Computed values

crystal	space group	case	method	remark	result
Ti(CH₃C(CH₂)CH₃)(CH₃)Cl₂(ad) → Ti(CH₃)Cl₂(ad) + CH₃C(CH₂)CH₃(ad) on Al₃Ti(110) (Al-terminated)	-	-	r2SCAN+rVV10//rev-vdW-DF2	this method puts whole depositions too far uphill; may include the slab's own magnetism	reaction energy E_rxn, non-interacting separate adsorbates 0.06 eV
Si dangling bond back-bonded to three O atoms near the interface of SiO₂ on Si₀.₇₅Ge₀.₂₅(001) strained to Si	-	3.6 Å into the amorphous SiO2 from interface 2, total charge 0, reaction: Si-H + H′2 → Si-H′ + HH′	HISS + transition-state theory with a kT/h prefactor	one path at one site in one model; the same calculation in HSE06 missed its lab check	log10 of the forward rate constant (s⁻¹) from the ZPE-corrected barrier at 125 °C -18.8; log10 of the forward rate constant (s⁻¹) from the ZPE-corrected barrier at 400 °C -5.6; log10 of the reverse-reaction rate per second with zero-point vibrational energy correction, 125 °C -23.9; log10 of the reverse-reaction rate per second with zero-point vibrational energy correction, 400 °C -8.6
splitting of RhCl(CO)* into RhCl* and CO* on the (111) face of rhodium with preadsorbed iodine at 4.0 × 10¹⁴ cm⁻²	-	supercell area of 1.01 nm²	harmonic transition-state theory on optB88-vdW//rev-vdW-DF2	the same calculation in rev-vdW-DF2 missed its lab check on clean surfaces' barriers; the barrier may be too high, as the path starts above the reactants' lowest state; the saddle has no imaginary mode on a rigid slab	log10(k1/s⁻¹), forward step, T = 200 °C 5.1; log10(k1/s⁻¹), forward step, T = 300 °C 6.4; log10(k1/s⁻¹), forward step, T = 400 °C 7.3; log10 of the reverse rate constant in s⁻¹ at 300 °C, per site at unit coverages 8.1
HF-induced splitting of Si(OH)₃-OSiH₃ (SiO₂ model cluster) at its Si–O bond under aqueous conditions	-	associative pathway, 4 additional explicit waters, etchant concentration 1 mol/L	ωB97M-V/C-PCM//B3LYP-D4	this method missed its lab check	activation free energy at 25 °C (largest rise from the reactants or any earlier minimum) 69.6 kJ/mol; common logarithm of the transition-state theory (TST) rate per bond per second in 1 molar etchant at 25 °C 0.6
InN	P6₃mc	tin on an indium site at an I1-type (0001) stacking fault, in the q = +1 charge state	HSE06 on r2SCAN geometries	not checked against measurements	dopant segregation energy at the site closest to the fault plane, taken from the side of the polar fault with the lower dopant energy, negative values meaning segregation is favored 0.022 eV; dopant segregation energy at the most favorable site near the fault, taken from the side of the polar fault with the lower dopant energy, negative values meaning segregation is favored -0.004 eV
B solute atom in the [001]-tilt Σ5 (210) symmetric grain boundary of bcc Mo	-	one impurity atom per 0.89 nm²	PBEsol	only its sign in r2SCAN was checked against measurements	change in Griffith work of interfacial separation per solute atom (Rice-Wang, negative if embrittling), solute at the energetically preferred site on either fracture surface 0.32 eV
H₂ adsorbed on the clean Ti(0001) surface	-	coverage 0.84 per nm², reacted: split into 2 × H (on Ti), 1 H-H bond opened	r2SCAN+rVV10	this method missed its lab check; the slab's magnetism is unchecked; the slab's magnetism is probably much exaggerated; other products may be lower	E_ads for reactive adsorption from the gas phase (negative if exothermic) -2.22 eV
w-GaN	-	(0001) film, biaxial in-plane strain of -2%	PBEsol	not checked against measurements	thickness-mode electromechanical coupling coefficient kt² 0.7 %
the intermediate in the aqueous cleavage of the Si-O bond of Si(OSiH3)2(OH)-OSiH3 (a cluster model of SiO2) by water (helped by H3PO4)	-	3 further explicit waters, etchant at 1 mol/L, associative path; at this point: adduct	ωB97M-V/SMD//B3LYP-D4	-	WBI of the Si–O bond to the leaving group 0.71; central Si atomic charge (IAO) 1.88 e; IAO partial charge of the leaving oxygen atom -1.01 e
CF2 adsorbed on bare α-MoO3(010)	-	coverage 0.77 per nm², intact	r2SCAN+rVV10	electrons probably enter the slab's conduction band, so it's sensitive to the cell and method	q_ads (Bader, net) 1.07 e; adsorption-induced vacuum level shift 0.05 eV
Si(110) surface with all other sites capped by H	-	band of the scissor of AsH2 bonded to Si (one mode per cell) at the reacting site after the step AsH3(g) → AsH2* + H* (at two bonded surface atoms (bare Si and bare Si)), 1.3 nm² surface cell	r2SCAN+rVV10	not checked against measurements; this method's intensities are noisy on Si and Ge, and weak ones by twofold or more; the product may have lower forms	infrared band strength per cell for out-of-plane polarisation 0.0 km/mol
gas-phase reaction GeH3(iPr) → GeH3 + iPr	-	-	a collision-limit estimate on ωB97M(2)//PBE0-D3(BJ)	not checked against measurements	log10 of the upper limit to the high-pressure-limit rate constant (s⁻¹) at 200 °C -14.7; log10 of the upper limit to the high-pressure-limit rate constant (s⁻¹) at 300 °C -8.8; log10 of the upper limit to the high-pressure-limit rate constant (s⁻¹) at 400 °C -4.7
wurtzite-phase AlN in which 12.5% of the cations are replaced by magnesium and 12.5% by zirconium, with the substituents filling entire cation columns along the polar axis	-	single-domain configuration, supercell of Al₃₆Mg₆Zr₆N₄₈, σij = 0 for all components	r2SCAN+rVV10	this method missed its lab check	d33 piezoelectric coefficient 9.9 pm/V; d31 piezoelectric coefficient -3.9 pm/V; d15 piezoelectric coefficient -2.8 pm/V; effective d33,f of a film clamped by its substrate, along c 6.83 pm/V
layered Ruddlesden-Popper perovskite Ca₂HfO₄	-	(001) film at +2% biaxial strain, space group Pbca, the ideal Ruddlesden-Popper cell's axes a ≤ b, single domain at 0 K and fixed strain	r2SCAN+rVV10 with PBEsol's Born charges and ε∞	not checked against measurements	smallest principal component of the static permittivity tensor 12.8; intermediate principal value of the static permittivity tensor 22.2; static dielectric constant κ along the highest-permittivity principal axis 23.7
gaseous RuI3	-	name: ruthenium triiodide	ωB97M-V//ωB97X-D3(BJ)	-	electronic energy difference (sextet minus quartet) 0.26 eV; electronic energy of the doublet relative to the quartet 0.32 eV
gaseous MoCp2(OMe)2	-	name: bis(cyclopentadienyl)dimethoxomolybdenum	PBE0-D3(BJ)//ωB97X-D3(BJ)	not checked against measurements; a ground state's spin is unsure	EA_ad (rearranged anion structure) 0.79 eV; vertical photodetachment energy of the anion in its rearranged form 1.90 eV
TaC	Fm-3m	interstitial H, most stable site, H next to 1 C	r2SCAN	rough, from a coarse k-mesh	trace of the relaxation volume tensor 3.4 Å3
reaction SiI₂CH₃(a) → SiICH₃(a) + I(a) on PtSi(011), Si termination, b < a < c axis convention	-	-	rev-vdW-DF2	not checked against measurements	reaction energy E_rxn, non-interacting separate adsorbates -0.36 eV
W	Im3̄m	Si randomly substituted for W, 12.0 for every 100 atomic sites of the perfect crystal	PBEsol	-	typical Si–Si nearest-neighbor distance 3.03 Å; typical interatomic distance from silicon to the closest tungsten atom 2.66 Å; typical W–W nearest-neighbor distance 2.68 Å
monoclinic HfO₂	-	Si–N defect pair (SiHf–NO), charge 0, spin 1/2, on the O site with 4 Hf at a mean 2.20 Å, about C1 symmetry, nucleus: O with 3 Hf at 2.06 to 2.15 Å, 2.39 Å from the atom with the most spin	PBEsol on HSE06 geometries	this charge is never the stable one	isotropic ¹⁷O hyperfine constant A_iso -41.4 MHz; ¹⁷O dipolar hyperfine coupling T (A∥ = a_iso + 2T) -30.5 MHz; quadrupolar coupling constant χ of oxygen-17 -1.84 MHz; spin density integrated over the atom's Voronoi cell 0.192 electrons
Pca2₁ ZrO₂ with 6.25% Ti on the cation sites	-	fully relaxed (zero stress), one Zr₃₀Ti₂O₆₄ SQS realization, single ferroelectric domain, Voigt axes 1 ∥ long lattice vector and 3 ∥ P counted from fluorite	PBEsol	not checked against measurements	d33 piezoelectric coefficient -3.0 pm/V; d31 piezoelectric coefficient -5.9 pm/V; d32 piezoelectric coefficient -3.6 pm/V; d15 piezoelectric coefficient -6.3 pm/V; d24 piezoelectric coefficient 9.1 pm/V; effective d33,f of a film clamped by its substrate, along c -5.55 pm/V
interstitial H at the (111) twin boundary in MnP-type NiSi	-	0.88 solute atoms per nm²	r2SCAN	-	shortest H–Ni interatomic distance 1.65 Å; normal expansion relative to the clean grain boundary 0.03 Å
gas-phase reaction BMe2(NC4H8) → BMe2 + NC4H8	-	NC4H8: pyrrolidino	ωB97M-V//PBE0-D3(BJ)	not checked against measurements	bond dissociation enthalpy (BDE) at 298 K 521.4 kJ/mol; free energy change ΔG for the reaction at 298 K, 1 bar 463 kJ/mol; free energy change ΔG for the reaction at 500 K, 1 bar 421 kJ/mol; free energy change ΔG for the reaction at 700 K, 1 bar 380 kJ/mol
gas-phase reaction Mn(MeCp)(CO)3 → Mn(CO)3 + MeCp	-	-	a collision-limit estimate on CCSD(T)//PBE0-D3(BJ)	not checked against measurements; a ground state's spin is unsure; a large T1 diagnostic	log10 of the upper limit to the high-pressure-limit rate constant (s⁻¹) at 200 °C -36.8; log10 of the upper limit to the high-pressure-limit rate constant (s⁻¹) at 300 °C -26.5; log10 of the upper limit to the high-pressure-limit rate constant (s⁻¹) at 400 °C -19.2
gaseous SiCl2	-	name: silicon dichloride	binary-encounter-Bethe (BEB) theory on Hartree-Fock orbitals with an ωB97M-V threshold	not checked against measurements	Maxwellian electron-impact ionization rate coefficient at Te = 2 eV 2.2e-16 m³/s; Maxwellian electron-impact ionization rate coefficient at Te = 3 eV 2e-15 m³/s; Maxwellian electron-impact ionization rate coefficient at Te = 5 eV 1.3e-14 m³/s; Maxwellian electron-impact ionization rate coefficient at Te = 10 eV 6.9e-14 m³/s
bare Ir(111) substrate	-	ordered monolayer of the thiol C4H10S (R-SH → RS* + ½ H2, R = butyl), molecules packed at 4.49 per nm², 2 to a cell	optB88-vdW on rev-vdW-DF2 geometries	not checked against measurements; a thicker slab probably binds a little more strongly	average reaction energy per adsorbate (uncoated surface and gas as reference, negative = favourable) -2.01 eV
fluorinated m-HfO₂(1̄11) with 18.3 F/nm²	-	reaction Hf* + 4 F* + 2 Sn(acac)2(g) → Hf vacancy + HfF2(acac)2(g) + 2 SnF(acac)(g) at a top Hf atom (originally bonded to already come out onto the surface, 6.3 Å from its site, and has 6 F), rebuilt surface structure, A_cell = 1.31 nm²	rev-vdW-DF2//r2SCAN+rVV10	r2SCAN+rVV10 missed its lab check on which materials etch; the surface has many rebuilt forms, and lower ones may exist; the surface is metastable, as it has a lower form	net reaction energy per atom removed 1.37 eV
the gas-phase reaction GaCl3(AsH3) → GaCl3 + AsH3	-	-	PBE0-D3(BJ)	this method missed its lab check	bond dissociation enthalpy (BDE) at 298 K 56.3 kJ/mol; molar reaction entropy Δ_rS_m at 298 K and 1 bar 135 J/(mol K)
cyclo[CH(SiH)CHCHCHCH]* ⟶ (Cp)* + SiH* on CoSi₂(111) with Si termination	-	-	RPBE//rev-vdW-DF2	the barrier may be too low, as DFT didn't follow the whole path	forward activation barrier from the adsorbed reactant 1.22 eV
aqueous-phase reaction Si(GeH₃)(SiH₃)(OH)-SiH₃ + H2O (Si–Si cleavage, SiGe cluster model)	-	3 additional explicit water molecules, pure water, direct pathway without an adduct	B3LYP-D4/C-PCM	this method missed its lab check	free energy rise between the two structures that determine the ωB97M-V barrier (25 °C) 119.0 kJ/mol
amorphous In-Zn oxide (In:Zn = 1:3)	-	O atom (bonded to 1 In and 4 Zn; to 1 In and 3 Zn without the defect; 3.38 Å from the defect) at an O vacancy holding one H (charge -1; as H on metal; the missing O was bonded to 1 In and 3 Zn; nearest metals Zn at 1.9 Å, Zn at 2.0 Å, Zn at 2.1 Å, In at 2.1 Å and Zn at 3.0 Å)	r2SCAN	not checked against measurements; a learned potential made the glass; it may ionize in a larger cell; metals trap two of the electrons, and in HSE06 such forms are almost never as stable as charge +1; without the cell's charged background, about 0.2 eV higher per unit of positive charge; with the core hole its sign may differ	O 1s XPS binding energy shift (initial-state approximation) referenced to the mean of all O sites in the defect-free film 0.45 eV; O 1s binding energy shift in the initial-state approximation, relative to the same atom without the defect 0.27 eV
a free-standing (11-20) film of 6 cation layers cut from α (corundum, R-3c) Al2O3	-	indexed on a 4.8 × 4.8 × 13.0 Å cell, in-plane lattice relaxed, with areas as cut, bare	r2SCAN+rVV10	this method missed its lab check	cation interlayer relaxation Δd_1,2 vs. bulk (counted from the surface inward, top and bottom averaged) -0.3 %; cation interlayer relaxation Δd_2,3 vs. bulk (counted from the surface inward, top and bottom averaged) 0.6 %; cation interlayer relaxation Δd_3,4 vs. bulk (counted from the surface inward, top and bottom averaged) 0.4 %